Calculated properties

compound; case; method; remark; result
a-InGaZnO₄; O atom (bonded to 2 In and 1 Ga at 1.85 to 2.10 Å), quenched, defect-free, sample ID 2; LAK on r2SCAN geometries; "such values missed their lab check; a learned potential made the glass"; C_Q (e²qQ/h) of ¹⁷O 5.07 MHz
amorphous InGaZnO_x (In/Ga/Zn molar ratio 1/1/2); O atom (bonded to 2 In, 1 Ga and 1 Zn at 2.01 to 2.37 Å), quenched, defect-free, sample ID 3; HSE06 on r2SCAN geometries; "such values missed their lab check; a learned potential made the glass"; C_Q (e²qQ/h) of ¹⁷O 4.02 MHz
amorphous InGaZnO_x (In/Ga/Zn molar ratio 4/2/3); O atom (bonded to 1 In, 1 Ga and 2 Zn at 1.84 to 2.41 Å), quenched, defect-free, sample ID 1; r2SCAN with semicore states; "such values missed their lab check; a learned potential made the glass; the sign means little, as η is near 1"; C_Q (e²qQ/h) of ¹⁷O -2.95 MHz
a-Ga₂O₃; "O atom (bonded to 3 Ga; 3.22 Å from the defect) at an O vacancy holding two H (charge +2; as one H on metal and a hydroxyl; the missing O was bonded to 3 Ga; nearest metals Ga at 1.8 Å, Ga at 1.9 Å, Ga at 2.2 Å, Ga at 2.8 Å and Ga at 2.9 Å)"; HSE06 on r2SCAN geometries; "such values missed their lab check; a learned potential made the glass"; C_Q (e²qQ/h) of ¹⁷O 5.29 MHz
amorphous InGaZnO_x (In/Ga/Zn molar ratio 2/1/1); O atom (bonded to 1 In and 2 Ga at 1.84 to 2.15 Å), quenched, defect-free, sample ID 6; HSE06 on r2SCAN geometries; "such values missed their lab check; a learned potential made the glass"; C_Q (e²qQ/h) of ¹⁷O 5.24 MHz
amorphous In-Ga oxide (In:Ga = 1:2); "O atom (bonded to 2 In and 2 Ga; 2.97 Å from the defect) at an O vacancy holding one H (charge +1; as H on metal; the missing O was bonded to 1 In and 3 Ga; nearest metals Ga at 2.1 Å, Ga at 2.1 Å, In at 2.2 Å, Ga at 2.4 Å and Ga at 3.2 Å)"; LAK on r2SCAN geometries; "such values missed their lab check; a learned potential made the glass"; C_Q (e²qQ/h) of ¹⁷O 3.58 MHz
a-In-Zn-O (cation ratio In:Zn = 1:3); "O atom (bonded to 1 In and 3 Zn; 2.78 Å from the defect) at interstitial H (charge +1; as a hydroxyl; nearest metals Zn at 2.4 Å, Zn at 2.5 Å, Zn at 2.5 Å, Zn at 2.5 Å and In at 2.6 Å)"; HSE06 on r2SCAN geometries; "such values missed their lab check; a learned potential made the glass"; C_Q (e²qQ/h) of ¹⁷O 4.88 MHz
amorphous InGaZnO_x (In/Ga/Zn molar ratio 3/1/2); O atom (bonded to 2 Ga and 1 Zn at 1.81 to 1.91 Å), quenched, defect-free, sample ID 4; HSE06 on r2SCAN geometries; "such values missed their lab check; a learned potential made the glass"; C_Q (e²qQ/h) of ¹⁷O 2.57 MHz
amorphous InGaZnO_x (In/Ga/Zn molar ratio 3/1/1); "O atom (bonded to 2 In, 1 Ga and 1 Zn; 2.22 Å from the defect) at an O vacancy holding one H (charge -1; as H on metal; the missing O was bonded to 2 In and 2 Zn; nearest metals Ga at 1.6 Å, In at 1.6 Å, Zn at 2.1 Å, Ga at 3.2 Å and Zn at 3.4 Å)"; LAK on r2SCAN geometries; "such values missed their lab check; a learned potential made the glass; it may ionize in a larger cell; metals trap two of the electrons, and in HSE06 such forms are almost never as stable as charge +1"; C_Q (e²qQ/h) of ¹⁷O 2.40 MHz
amorphous InGaZnO_x (In/Ga/Zn molar ratio 2/1/2); "O atom (bonded to 1 In, 1 Ga and 2 Zn; 3.21 Å from the defect) at interstitial H (charge -1; as H on metal; nearest metals Zn at 1.6 Å, Zn at 1.7 Å, Ga at 2.8 Å, Zn at 3.3 Å and Ga at 3.3 Å)"; HSE06 on r2SCAN geometries; "such values missed their lab check; a learned potential made the glass; usually not the lowest form at this charge"; C_Q (e²qQ/h) of ¹⁷O 2.56 MHz
amorphous InGaZnO_x (In/Ga/Zn molar ratio 2/2/1); O atom (bonded to 2 In and 1 Ga at 1.83 to 2.13 Å), quenched, defect-free, sample ID 4; r2SCAN; "such values missed their lab check; a learned potential made the glass"; "C_Q (e²qQ/h) of ¹⁷O 5.85 MHz; asymmetry parameter η of the electric field gradient tensor 0.39"
amorphous In-Ga oxide (In:Ga = 3:1); "O atom (bonded to 2 In and 1 Ga; 3.05 Å from the defect) at an O vacancy holding two H (charge +2; as one H on metal and a hydroxyl; the missing O was bonded to 1 In and 2 Ga; nearest metals Ga at 1.7 Å, Ga at 2.2 Å, In at 2.4 Å, In at 3.2 Å and Ga at 3.4 Å)"; r2SCAN; "such values missed their lab check; a learned potential made the glass; includes a lasting rearrangement of the glass"; "C_Q (e²qQ/h) of ¹⁷O 4.51 MHz; asymmetry parameter η of the electric field gradient tensor 0.19"